Simulation summary

crystal; case; method; remark; energy (enthalpy) relative to AbBcA BaCcB stacking [meV per unit cell]; interlayer distance between facing atomic planes [Å]
a bilayer of α-In2Se3 (fourfold side up) on α-In2Se3 (fourfold side down) in AbBcA AcBbA stacking; under a vertical pressure of 4 GPa, sites lettered from the bottom, anions in capitals; r2SCAN+rVV10; "not checked against measurements; a layer's own planes slip at some shifts, so it may keep its form only by symmetry"; 373.02; 3.380